First-principles data

| Compound | Symmetry | System | Theory | Volume change [%] |
|---|---|---|---|---|
| Sr4SbPBr2 | I-4m2 | at 1 GPa | r2SCAN | -3.344 |
| Al₃BN₂P₂ | P4̄m2 | at 8 gigapascals | r2SCAN | -4.541 |
| MgCd₄Se₂Te₃ | R3m | at 2 gigapascals | HSE06 | -4.197 |
| stannite Cu₂CdSnS₄ | I4̄2m | at 3 gigapascals | HSE06 | -4.011 |
| BaMg₂N₂ | P3̄m1 | at 6 gigapascals | r2SCAN | -5.558 |
| wurtzite SiGe | - | at 4 gigapascals | HSE06 | -4.181 |
| Tl₂HgSiSe₄ | I4̄2m | at 1 gigapascals | HSE06 | -3.592 |
| ScLaPt2Al2 | P-3m1 | at 4 GPa | r2SCAN | -3.688 |